Simulation summary

Formula	Symmetry	System	Theory	Remark	Result
wurtzite AlN	P63mc	B on Al's site next to Ca on Al's site, in its lowest form at each charge	r²SCAN	not checked against measurements	acceptor ionization energy (0/-) 1.05 eV; dε(0/-1)/dP, referenced to the VBM -12 meV/GPa; pressure coefficient of the energy separation from the (0/-1) level up to the CBM 54 meV/GPa
rutile TiO2	P42/mnm	Zn on Ti's site	DD-RSH-CAM	-	(2+/0) transition level above the valence band 1.01 eV; (2+/0) transition level below the conduction band 3.11 eV; (0/2-) transition level above the valence band 1.02 eV; (0/2-) transition level below the conduction band 3.10 eV
Al3As4In	P-43m	W-on-Al substitution (W_Al), atomically ordered alloy	r2SCAN with HSE06 band edges	spin-orbit coupling matters here, and is left out; less sure for a partly filled d or f shell; a charge may not be stable	(2+/+) double donor level above the valence band 0.12 eV; (2+/+) double donor level below the conduction band 2.03 eV
AlGaSb2	P-4m2	Cr-on-Ga substitution (Cr_Ga), atomically ordered alloy	HSE	spin-orbit coupling matters here, and is left out; less sure for a partly filled d or f shell; this method missed its lab check	acceptor ionization energy (0/-) 0.36 eV; (0/-) acceptor level below the conduction band 0.73 eV
HfO4Si	I41/amd	Bi-on-Si substitution (Bi_Si)	DD-RSH-CAM	spin-orbit coupling matters here, and is left out; an unsure finite-size correction; the carriers may be the host's own; a charge may not be stable; this method missed its lab check	(4-/5-) transition level above the valence band 8.06 eV; (4-/5-) transition level below the conduction band 0.83 eV
4H-CSi	-	Ga-O pair (Ga_Si–O_C), energetically preferred configuration in each charge state	r²SCAN	not checked against measurements	acceptor ionization energy (0/-) 2.55 eV; dε(0/-1)/dP, referenced to the VBM 10 meV/GPa; pressure coefficient of the energy separation from the (0/-1) level up to the CBM -8 meV/GPa
bixbyite In2O3	-	Al-Mo pair (Al_In–Mo_In), energetically preferred configuration in each charge state	HSE	its two charges lie on unlike sites or axes; not checked against measurements	(3+/2+) triple donor level above the valence band 1.63 eV
low quartz (O2Si)	-	B-Ge pair (B_Si–Ge_Si), total spin moment of 1 μB in the -2 charge state and 0 μB in the -3 charge state, with a metastable structure in the -3 charge state	HSE	one charge is never the lowest (negative U); the pair isn't bound at some charges; an unsure charge correction	(2-/3-) triple acceptor level above the valence band 7.03 eV; (2-/3-) triple acceptor level below the conduction band 0.79 eV
zircon-type O4SiZr	-	Pt-on-Si substitution (Pt_Si)	G0W0 from r2SCAN + r2SCAN relaxation energies	spin-orbit coupling matters here, and is left out; less sure for a partly filled d or f shell; an unsure finite-size correction; a charge may not be stable; the host's gap may be too narrow; not converged with the cell's size; not checked against measurements	(3-/4-) transition level above the valence band 5.20 eV
S3SeZn4	P-43m	Pd interstitial defect (Pd_i), atomically ordered alloy	r2SCAN with HSE06 band edges	a lower state may be missing; less sure for a partly filled d or f shell; the host's gap may be too narrow	(+/0) donor level above the valence band 0.94 eV; donor ionization energy (+/0) 2.09 eV
cristobalite-like GeSe2	I-42d	W interstitial defect (W_i)	DD-RSH-CAM	a lower state may be missing; spin-orbit coupling matters here, and is left out; less sure for a partly filled d or f shell; a charge may not be stable; this method missed its lab check	(+/0) donor level above the valence band 1.81 eV; donor ionization energy (+/0) 1.05 eV; acceptor ionization energy (0/-) 1.99 eV; (0/-) acceptor level below the conduction band 0.86 eV
InAl3P4	P-43m	H on P's site, an ordered alloy	r2SCAN with HSE06 band edges	a charge may not be stable; the host's gap may be too narrow	(-/2-) double acceptor level above the valence band 2.35 eV; (-/2-) double acceptor level below the conduction band 0.05 eV